Calculated properties

Crystal; Space group; Functional; Calculated energy gap [eV]
K2LiSb; Cmcm; DFT-HSE06; 1.36